Simulation summary

According to HSE06, the Vac_Ga-Be_Ga complex in β-Ga2O3 (charge -1, spin 1/2, on the Ga site with 4 O at a mean 1.84 Å and the Ga site with 6 O at a mean 2.00 Å, about C1 symmetry, nucleus: O with 1 O at 1.30 Å and 1 Ga at 1.97 Å, 1.3 Å from the atom with the most spin) (remark: this charge is never the stable one; the ground state is unsure) has a principal component of A(¹⁷O) with the smallest absolute value of 31.8 MHz, a ¹⁷O principal hyperfine coupling constant (middle by magnitude) of 36.9 MHz, a principal component of A(¹⁷O) with the largest absolute value of -202 MHz and a core spin-polarisation contribution to A_iso(¹⁷O) of 65.2 MHz.
At the HSE06 level, the Fe_Hf defect in zircon-type HfSiO4 (charge -2, spin 2, about D2d symmetry, nucleus: O with 1 Si at 1.60 Å, 1 Hf at 2.15 Å and 1 Fe at 2.16 Å, 2.16 Å from the atom with the most spin, mean of 4 alike) shows a principal component of A(¹⁷O) with the smallest absolute value of -9.21 MHz, a ¹⁷O principal hyperfine coupling constant (middle by magnitude) of -9.55 MHz, a principal component of A(¹⁷O) with the largest absolute value of -13.8 MHz and a core spin-polarisation contribution to A_iso(¹⁷O) of 0.44 MHz.
According to HSE06, the Lu_Hf-Lu_Hf complex in m-HfO2 (charge -1, spin 1/2, about C1 symmetry, nucleus: O with 1 Hf at 2.10 Å and 2 Lu at 2.23 to 2.30 Å, with the most spin) (remark: this charge is never the stable one) has a principal component of A(¹⁷O) with the smallest absolute value of 79.8 MHz, a ¹⁷O principal hyperfine coupling constant (middle by magnitude) of 79.9 MHz, a principal component of A(¹⁷O) with the largest absolute value of -287 MHz and a core spin-polarisation contribution to A_iso(¹⁷O) of 103 MHz.
At the HSE06 level, Ti on Mg's site next to a vacancy of Mg in MgO (Fm-3m) (charge -1, spin 1/2, about Cs symmetry, nucleus: O with 5 Mg at 2.10 to 2.13 Å and 1 Ti at 2.17 Å, 2.17 Å from the atom with the most spin) shows a principal component of A(¹⁷O) with the smallest absolute value of 3.22 MHz, a ¹⁷O principal hyperfine coupling constant (middle by magnitude) of 3.53 MHz, a principal component of A(¹⁷O) with the largest absolute value of -3.59 MHz and a core spin-polarisation contribution to A_iso(¹⁷O) of 0.84 MHz.